Calculated properties

CsCl2 (C2/m) by GGA-PBEsol -> lowest optical phonon at the zone centre (negative if imaginary) 20.28 cm⁻¹
Zr$_{2}$InN (zirconium indium nitride) (P6$_{3}$/mmc, #194), +1.5% [0001] uniaxial strain by HSE -> lowest optical phonon at the zone centre (negative if imaginary) 64.07 cm⁻¹
ZrSnPtS$_{6}$ (zirconium tin platinum sulfide) (P3m1, #156), +0.75% shear, axes [11$\bar{2}$0] and [1$\bar{1}$00] by r2SCAN+D3(BJ) -> lowest optical phonon at the zone centre (negative if imaginary) 24.51 cm⁻¹
Ca$_{2}$InO$_{3}$Cl (P4/nmm, #129) by GGA-PBEsol -> lowest optical phonon at the zone centre (negative if imaginary) -158.8 cm⁻¹, mean electronic relative permittivity 3.967, long-wavelength refractive index (mean over directions) 1.992
CrSi$_{2}$ (chromium disilicide) (Fddd, #70), under biaxial strain of +3% in the (001) plane by HSE -> lowest optical phonon at the zone centre (negative if imaginary) 179.1 cm⁻¹
ZnGa$_{2}$SnN$_{4}$ (zinc gallium tin nitride) (Pmm2, #25) by r²SCAN -> lowest optical phonon at the zone centre (negative if imaginary) 116.5 cm⁻¹, mean lattice thermal conductivity at 300 K 54.87 W/(m K), mean lattice thermal conductivity at 300 K with a single isotope of each element 61.14 W/(m K)
ZnIn$_{2}$SnN$_{4}$ (zinc indium tin nitride) (I$\bar{4}$, #82) by PET-OMAD-S (machine-learned potential) -> lowest optical phonon at the zone centre (negative if imaginary) 120.6 cm⁻¹
SrCdS$_{2}$O$_{8}$ (P$\bar{3}$m1, #164) by GGA-PBEsol -> lowest optical phonon at the zone centre (negative if imaginary) -59.38 cm⁻¹, mean electronic relative permittivity 2.743, long-wavelength refractive index (mean over directions) 1.656, birefringence (extraordinary less ordinary index) 0.012
CrB-type zirconium monosilicide, under biaxial strain of +2% in the (010) plane by HISS -> lowest optical phonon at the zone centre (negative if imaginary) 149.4 cm⁻¹
Sr$_{2}$PtPd$_{3}$ intermetallic (R$\bar{3}$m, #166) by MACE-MPA-0 (machine-learned potential) -> lowest optical phonon at the zone centre (negative if imaginary) 78.67 cm⁻¹
Au$_{3}$BiS$_{4}$ (gold bismuth sulfide) (I$\bar{4}$2m, #121) by HSE -> lowest optical phonon at the zone centre (negative if imaginary) 20.01 cm⁻¹
NaLiH$_{4}$O$_{2}$BrI (Pm, #6), 8 GPa by r2SCAN+D3(BJ) -> lowest optical phonon at the zone centre (negative if imaginary) 91.42 cm⁻¹, mean electronic relative permittivity 3.147, long-wavelength refractive index (mean over directions) 1.774
3R-copper aluminum oxide, (10$\bar{1}$0) biaxial strain, ε$_{∥}$ = +1.5%, ε$_{⊥}$ = 0 by rigid-ion Morse (force field) -> lowest optical phonon at the zone centre (negative if imaginary) -43.87 cm⁻¹
NaCaLaH$_{6}$ (sodium calcium lanthanum hydride) (P3, #143) by PET-MAD-S 1.6 (machine-learned potential) -> lowest optical phonon at the zone centre (negative if imaginary) 29.74 cm⁻¹
Hf2SnSe4Te2 (P3m1) by r2SCAN+rVV10 -> lowest optical phonon at the zone centre (negative if imaginary) 15.33 cm⁻¹
BiInO$_{2}$S (P4mm, #99) by r2SCAN+D3(BJ) -> lowest optical phonon at the zone centre (negative if imaginary) 72.97 cm⁻¹, mean electronic relative permittivity 6.306, long-wavelength refractive index (mean over directions) 2.511, birefringence (extraordinary less ordinary index) -0.217